Bi3SbSeTe5 (Cm, #8)
functional: PET-OMAD-S (machine-learned potential)
wavenumber of the lowest-lying optical phonon at the Brillouin zone centre (negative if imaginary): 28.23 cm⁻¹

NiCoNbSi2 (I-4m2, #119), (100) surface plane, t_film = 3.6 Å
functional: GGA-PBE
remark: doubtful: it includes the strain energy of another functional's geometry
E_surf: 2.4 J m⁻²